formula & space group & case & functional & remark & result \\
\hline
wet-etch step in which H3PO4 in water breaks the Mo-O bond of the MoO3 cluster model MoO2(OH)-OMoO2OH & - & microsolvated by 4 extra waters, 1 mol/L etchant, metal binds the entering ligand first & ωB97M-V/SMD//B3LYP-D4 & this method missed its lab check; the metal has fewer neighbors than in many solids, so may react far more easily than its film; the metal may hold too few waters; ωB97M-V's barriers on metals are below measured ones; forms with a further bridge, which can be much lower, were left out & effective activation Gibbs energy at 25 °C (maximum rise above the lowest preceding minimum, reactants included) 45.0 kJ/mol; log10 of the per-bond transition state theory rate in s⁻¹ at 25 °C in 1 M etchant 4.9 \\
tin at the coincidence-lattice interface between the (111) face of Cu and the (110) face of Mo & - & solute replacing Cu at its most open site, area per solute 1.11 nm², 10:8 surface unit-cell matching, misorientation 5.3°, Mo ε = 0.3% / -1.7% & r2SCAN meta-GGA & not checked against measurements; an idealized interface, with no sites tried inside the Mo & solute binding energy relative to a substitutional site in bulk Cu, negative if bound -0.38 eV \\
LaCl3 (10-10) surface & - & ligand transfer Cl* + Zn(C2H5)2 → C2H5* + ZnCl(C2H5), which hands C2H5 to a top La atom (originally bonded to 8 Cl), 1.96 nm² surface cell & HSE06-D3(BJ)//r2SCAN+rVV10 & r2SCAN+rVV10 missed its lab check on barriers; a lower path may exist & intrinsic activation energy (relative to the adsorbed reactant) 1.24 eV; transition-state energy relative to the separated reactants 0.29 eV; reverse barrier height referenced to the adsorbed products 0.36 eV; Ea,overall (largest rise from any state to a later one, incl. desorption) 1.97 eV \\
gaseous TaCl3(NEtMe) & - & name: trichloro(ethylmethylamido)tantalum & binary-encounter-Bethe (BEB) theory on G0W0 levels//ωB97X-D3(BJ) & not checked against measurements & maximum total electron-impact ionization cross section 26.5 Å²; electron energy E_max at peak ionization cross section 70 eV \\
α-cristobalite SiO2(101) slab with single (Q3) silanols at a coverage of 4.9 nm⁻² & - & C atom (in C4H10GaO3; bonded to 2 H, C and Ga; one of 2 alike) of the adsorbed product of the step O-GaEt2* + O3 → O-GaEt(CH2CH2-OOOH)* (earlier: GaEt3 binds at O-H and loses Et as C2H6), adsorbed at a surface density of 0.61 × 10¹⁴ per cm² & r2SCAN on r2SCAN+rVV10 geometries & the product may have lower forms & Bader charge on C in the ground state -0.35 e; Bader charge on core-ionised C, counting the hole's positive charge -1.17 e; increase in the adsorbate's Bader electron population with the core hole (an overestimate of the charge transfer) 0.10; spread of the C 1s initial-state shifts across like atoms (highest minus lowest) 0.21 eV \\
IGZO & P2/m & Sn dopant on a Ga site next to a missing Zn atom, no cation disorder, net spin moment per supercell 1 μB in charge state +2 and 0 μB in charge state +1 & HISS + one-dimensional multiphonon theory with HSE06 coupling & one charge is never the lowest (negative U); other routes probably dominate; such values missed their lab check badly, and real capture can be far faster & electron trapping cross-section at 300 K, direct multiphonon mechanism, trap charge +2 before capture 2.3e-15 cm² \\
osmium monosilicide & Pm-3m & unsupported Ø 0.94 nm nanowire with [100] axial orientation, made, 16 atoms per unit cell, composition Os8Si8 & r2SCAN meta-GGA & - & fractional coordination loss 1 − ⟨Z⟩/Z_bulk of the ideal cut (neighbors within 3.05 Å) 27 %; fraction of atoms with CN < CN_bulk in the ideal bulk-truncated structure 75 % \\
pentatitanium trisilicide & P6_3/mcm & Cr dopant on a Si site & r2SCAN meta-GGA & - & atomic magnetic moment of chromium 2.39 μ_B; relaxation volume ΔV_rel 2.8 Å^3; d_min(Cr-Ti) 2.60 Å; d_min(Cr-Si) 2.84 Å \\
amorphous In-Ga-Zn oxide (In:Ga:Zn = 3:2:1) & - & In atom (neighbours O at 2.13, 2.14, 2.15 and 2.21 Å; nearest metal Zn at 3.13 Å; 2.16 Å from the defect) with the most spin in its sphere at an O vacancy with one H 3.1 Å away (charge 0; as H on metal; the missing O was bonded to 2 In and 2 Ga; the metals nearest to the vacant site are Zn at 2.2 Å, In at 2.2 Å, In at 2.3 Å, In at 2.5 Å and Ga at 3.6 Å) & LAK on r2SCAN geometries & a learned potential made the glass; it may ionize in a larger cell; this form is never the stable one in HSE06 & atomic s spin population ρs in the PAW sphere 0.117 electrons; on-site p spin magnetisation within the PAW radius 0.062 electrons; nd↑ − nd↓ in the atom's PAW sphere 0.004 electrons \\
bare p(2×2) buckled-dimer (100) surface of germanium modified by adding 0.8 oxygen atoms per square nanometer & - & recoil ejection of Ge from the surface, Ge given 6.258 eV along the outward surface normal, 2 Ge-Ge and 1 Ge-O bonds to the rest of the surface, Δz = 0.07 Å below the highest atom, 1.28 nm² cell, 0 K, single run & r2SCAN molecular dynamics & - & potential energy gained by the system at time 14.26 fs 0.75 eV; potential energy gained by the system at time 26.61 fs 1.89 eV; potential energy gained by the system at time 43.88 fs 3.01 eV; potential energy gained by the system at time 67.88 fs 3.05 eV; potential energy gained by the system at time 94.88 fs 3.04 eV; potential energy gained by the system at time 127.88 fs 3.17 eV \\
aqueous cleavage of the Si-Si bond of SiH(OH)-SiH2 in the ring SiH(OH)(SiH2)5 (a cluster model of amorphous silicon) by water & - & 3 additional explicit water molecules, pure water, direct pathway without an adduct & LC-ωPBE-D3(BJ)/SMD//B3LYP-D4 & this method missed its lab check; the change with temperature is unreliable & log10 of the per-bond transition state theory rate in s⁻¹ at 80 °C in pure H2O -4.4; log10 of the per-bond transition state theory rate in s⁻¹ at 160 °C in pure H2O -2.9 \\
hafnium nitride & Fm-3m & unsupported Ø 0.43 nm nanowire with [110] axial orientation, made, 4 atoms per unit cell, composition Hf2N2 & RPBE on rescaled r2SCAN geometries & this method missed its lab check on elements' work functions; counted from a Fermi level inside its gap & WF 3.69 eV \\
N2H4* dissociation to 2 NH2* on Mo(321) pre-covered with 6.3 Br atoms/nm² & - & surface cell area 1.11 nm² & rev-vdW-DF2 & - & N···N distance in the TS, breaking bond 1.79 Å; magnitude of the TS imaginary frequency with the slab atoms held fixed 580 cm⁻¹; net Bader charge of the adsorbate at the transition state -0.22 e; E_ZPE(TS) − E_ZPE(IS) -0.09 eV \\
alpha-Al2O3 & R-3c & La on Al's site next to Y on Al's site, charge 0 & r2SCAN meta-GGA & such values missed their lab check & O 1s core-electron binding energy shift ΔCEBE referenced to defect-free bulk (initial-state model, mean of 2 atoms at a distance of 3.0 Å from the defect centre) -0.51 eV; O 1s XPS binding energy shift from the pristine host (initial-state approximation, one atom 3.3 Å away from the defect center) 0.32 eV; O 1s XPS binding energy shift from the pristine host (initial-state approximation, one atom 3.5 Å away from the defect center) -0.38 eV; initial-state chemical shift of the oxygen 1s binding energy, referenced to the perfect host, for the atom with the 3rd highest value among 3 distinct kinds located 3.6 Å from the centre of the defect -0.45 eV; O 1s BE shift vs. defect-free bulk in the initial-state approximation (single atom 3.6 Å from the defect centre, 2nd highest in value of 3 environments at this distance) -0.26 eV; initial-state ΔEB(O 1s), defective minus perfect crystal, for a single atom 3.6 Å from the defect centre (highest signed value of 3 site types there) 0.39 eV \\
Si(100)-(2×1), with one H on each dimer atom, then modified (H replaced by I: 5.1 per nm²) & - & recoil ejection of SiI from the surface, kick along the outward normal to the group SiI as a whole, which has 3 Si-Si bonds to the surface and whose Si lies 2.35 Å below the highest atom, 1.18 nm² cell at 0 K & r2SCAN molecular dynamics & this method missed its lab check on differences between elements' cohesive energies; a weaker kick already tears the group apart; the threshold for a recoil of one of its atoms alone could be quite different & threshold recoil energy (at which the Si leaves as Si) 27.4 eV \\
bixbyite yttria & - & Sn dopant on an Y site, 6-coordinate Y site, mean Y–O bond length 2.28 Å, spin-only moments 0 μB (charge -1) and 1 μB (charge -2) & HISS & one charge is never the lowest (negative U); such values missed their lab check & optical ionization energy (vertical) for electron detrapping from charge -2 1.93 eV \\